r2SCAN run on RuPt [#166] finished: volume = 14.4 Å³ per atom
r2SCAN run on Y₃RhCu₂ [#164] finished: volume = 20.5 Å³ per atom
r2SCAN run on Mg₂Ir₂Sn [#15] finished: volume = 18.8 Å³ per atom
r2SCAN+rVV10 run on Tl₃Sn₂TaS₆ [#12] finished: volume = 24.5 Å³ per atom
r2SCAN run on ScIn4 [I4/m] finished: volume = 23.9 Å³ per atom
r2SCAN+rVV10 run on Ba₂Si₂Te₅ [#33] finished: volume = 33.7 Å³ per atom
r2SCAN run on BaPtSi [#198] finished: volume = 24.8 Å³ per atom
r2SCAN run on Ta6W3Mo [P21/m] finished: volume = 17.0 Å³ per atom